## Cu(111) (clean surface), MoCl5 adsorbed on a full inhibitor layer of acetylacetone (enol) (bound by Hacac → C5H7O2* + ½ H2; 2.7 per nm²), 1.48 nm² cell, gas at 10 Pa
transition-state theory on optB88-vdW//r2SCAN+rVV10 results
remark: not checked against measurements; the inhibitors move aside, over an unknown barrier; with estimated vibrations
log10 θeq of the intact molecule at 400 °C, neglecting reactions: 0.0

## native oxide of molybdenum, modeled as amorphous MoO3 with 4.1 OH per nm², MoCl5 adsorbed on a full inhibitor layer of ethanol (bound by EtOH + OH* → C2H5O* + H2O; 3.4 per nm²), less one molecule per cell,, 1.46 nm² cell, gas at 10 Pa
transition-state theory on optB88-vdW//r2SCAN+rVV10 results
remark: not checked against measurements; one patch of a glass that a learned potential made; with estimated vibrations
log10 θeq of the intact molecule at 400 °C, neglecting reactions: -3.2

## bare TiN(100), RuO4 adsorbed on a full inhibitor layer of pyrrole (bound by pyrrole → C4H4N* + ½ H2; 3.9 per nm²), 1.78 nm² cell, gas at 10 Pa
transition-state theory on rev-vdW-DF2//r2SCAN+rVV10 results
remark: not checked against measurements; the inhibitors move aside, over an unknown barrier; with estimated vibrations
log10 θeq of the intact molecule at 250 °C, neglecting reactions: 0.0

## amorphous SiO2 with 4.1 OH per nm², WCl5 adsorbed on a full inhibitor layer of acetic acid (bound by AcOH + OH* → C2H3O2* + H2O; 3.4 per nm²), less one molecule per cell,, 1.45 nm² cell, gas at 10 Pa
transition-state theory on r2SCAN+rVV10 results
remark: not checked against measurements; one patch of a glass that a learned potential made; the slab has a lower form; with estimated vibrations
log10 θeq of the intact molecule at 400 °C, neglecting reactions: -4.3

## amorphous HfO2 with 6.7 OH per nm², bis(ethylcyclopentadienyl)ruthenium adsorbed on a full inhibitor layer of acetylacetone (enol) (bound by Hacac + OH* → C5H7O2* + H2O; 3.3 per nm²), 1.19 nm² cell, gas at 10 Pa
transition-state theory on optB88-vdW//r2SCAN+rVV10 results
remark: not checked against measurements; crowded by its periodic images; one patch of a glass that a learned potential made; with estimated vibrations
log10 θeq of the intact molecule at 250 °C, neglecting reactions: -5.1

## NH2/H-terminated Si(100)-(2×1) (one of each per dimer, all NH2 on the same side of the dimer row), butanethiol adsorbed, 1.18 nm² cell, gas at 10 Pa
transition-state theory on HSE06-D3(BJ)//r2SCAN+rVV10 results
remark: not checked against measurements
log10 θeq of the intact molecule at 250 °C, neglecting reactions: -7.3

## amorphous Si2N2O slab bearing NH2 (1.7 nm⁻²), OH (3.4 nm⁻²) and NH (3.4 nm⁻²), GeCl4 adsorbed, 1.18 nm² cell, gas at 10 Pa
transition-state theory on optB88-vdW//r2SCAN+rVV10 results
remark: not checked against measurements; includes a surface proton's move; one patch of a glass that a learned potential made; the slab has a lower form
log10 θeq of the intact molecule at 250 °C, neglecting reactions: -6.9

## amorphous Al2O3 with 7.2 OH per nm², carrying the product of O-H* + Ru(EtCp)2 → O-Ru(EtCp)* + EtCpH, H2 adsorbed, 1.11 nm² cell, gas at 10 Pa
transition-state theory on ωB97M-V//r2SCAN+rVV10 results
remark: not checked against measurements; one patch of a glass that a learned potential made; the adsorbed molecule has a nearly broken bond; the slab has a lower form
log10 θeq of the intact molecule at 250 °C, neglecting reactions: -9.4

## amorphous Ta2O5 with 4.7 OH/nm², dichlorobis(cyclopentadienyl)hafnium adsorbed, 1.27 nm² cell, gas at 10 Pa
transition-state theory on ωB97M-V//r2SCAN+rVV10 results
remark: not checked against measurements; one patch of a glass that a learned potential made; the slab has a lower form
log10 θeq of the intact molecule at 250 °C, neglecting reactions: -0.2

## amorphous TiO2 with 4.1 OH/nm², H2 adsorbed on a full inhibitor layer of butanethiol (bound by BuSH + OH* → C4H9S* + H2O; 2.7 per nm²), 1.46 nm² cell, gas at 10 Pa
transition-state theory on r2SCAN+rVV10 results
remark: this method missed its lab check on layers' densities and losses; one patch of a glass that a learned potential made
log10 θeq of the intact molecule at 250 °C, neglecting reactions: -7.6

## amorphous WO3 with 4.1 OH per nm² (a model of tungsten's native oxide), HfCl4 adsorbed on a full inhibitor layer of (dimethylamino)trimethylsilane (bound by SiMe3(NMe2) + H* → SiC3H9* + C2H7N; 2.7 per nm²), less one molecule per cell,, 1.46 nm² cell, gas at 10 Pa
transition-state theory on HSE06-D3(BJ)//r2SCAN+rVV10 results
remark: not checked against measurements; one patch of a glass that a learned potential made; with estimated vibrations
log10 θeq of the intact molecule at 250 °C, neglecting reactions: -1.8

## bare W(110), tetrakis(ethylmethylamido)hafnium adsorbed on a full inhibitor layer of bis(dimethylamino)dimethylsilane (bound by SiMe2(NMe2)2 → SiC4H12N* + C2H6N*; 1.3 per nm²), 1.48 nm² cell, gas at 10 Pa
transition-state theory on rev-vdW-DF2//r2SCAN+rVV10 results
remark: not checked against measurements; with estimated vibrations
log10 θeq of the intact molecule at 250 °C, neglecting reactions: -10.5

## beta-Si3N4 (0001) with 6.0 OH and 6.0 NH groups per nm², tricarbonyl(2,3-dimethylbutadiene)ruthenium adsorbed, 1.50 nm² cell, gas at 10 Pa
transition-state theory on optB88-vdW//r2SCAN+rVV10 results
remark: not checked against measurements; the slab has a lower form
log10 θeq of the intact molecule at 250 °C, neglecting reactions: -7.6

## Ir(111) (clean surface), RuO4 adsorbed, 1.02 nm² cell, gas at 10 Pa
transition-state theory on rev-vdW-DF2//r2SCAN+rVV10 results
remark: this method missed its lab check on desorption; a lower, reacted state exists
log10 θeq of the intact molecule at 250 °C, neglecting reactions: 0.0

## Ru(0001) (clean surface), tricarbonyl(trimethylenemethane)ruthenium adsorbed on a full inhibitor layer of 3-hexyne (bound by hexyne → C6H9* + ½ H2; 3.2 per nm²), less one molecule per cell,, 1.57 nm² cell, gas at 10 Pa
transition-state theory on optB88-vdW//r2SCAN+rVV10 results
remark: not checked against measurements; with estimated vibrations
log10 θeq of the intact molecule at 250 °C, neglecting reactions: -8.6

## clean C54-TiSi2(001) surface, MoCl5 adsorbed on a full inhibitor layer of trimethoxy(propyl)silane (bound by Si(nPr)(OMe)3 → SiC5H13O2* + CH3O*; 1.3 per nm²), 1.57 nm² cell, gas at 10 Pa
transition-state theory on optB88-vdW//r2SCAN+rVV10 results
remark: not checked against measurements; the inhibitors move aside, over an unknown barrier; the slab has a lower form; with estimated vibrations
log10 θeq of the intact molecule at 400 °C, neglecting reactions: 0.0

## hydroxylated monoclinic ZrO2(-111), with 4.5 bridging OH per nm², tetrakis(dimethylamido)hafnium adsorbed on a full inhibitor layer of butanal (bound by butanal + H* → C4H9O*; 3.0 per nm²), 1.33 nm² cell, gas at 10 Pa
transition-state theory on r2SCAN+rVV10 results
remark: not checked against measurements; with estimated vibrations
log10 θeq of the intact molecule at 250 °C, neglecting reactions: -8.4

## Mo(110) (clean surface), bis(tert-butylimido)bis(dimethylamido)molybdenum adsorbed on a full inhibitor layer of ethanol (bound by EtOH → C2H5O* + ½ H2; 5.9 per nm²), 1.54 nm² cell, gas at 10 Pa
transition-state theory on optB88-vdW//r2SCAN+rVV10 results
remark: not checked against measurements; with estimated vibrations
log10 θeq of the intact molecule at 250 °C, neglecting reactions: -7.2